First-principles data

formula; case; theory; remark; result
interstitial hydrogen near the interface between amorphous Al2O3 and the underlying amorphous InGa3Zn2O8; z = 2.4 Å into a-Al2O3 (z = 0 at interface 2), nearest bonded atoms 1 O at q = +1 and 2 Al at q = -1; HSE06; "one site in one model; a metastable level; this method missed its lab check"; "(0/-1) charge transition level above the VBM of amorphous InGa3Zn2O8 2.32 eV; separation between the amorphous InGa3Zn2O8 conduction-band edge and the 0/-1 trap level, E_C − E_t 0.54 eV; (0/-1) charge transition level above the VBM of amorphous Al2O3 1.98 eV; separation between the amorphous Al2O3 conduction-band edge and the 0/-1 trap level, E_C − E_t 3.45 eV"
oxygen vacancy with incorporated nitrogen near the interface between amorphous HfO2 and the amorphous InGa3Zn2O8 beneath it; within non-crystalline HfO2, 0.1 Å from interface no. 2; HISS; "one site in one model; a metastable level in HSE06; the same calculation in HSE06 missed its lab check"; (0/-1) charge transition level above the VBM of amorphous InGa3Zn2O8 2.26 eV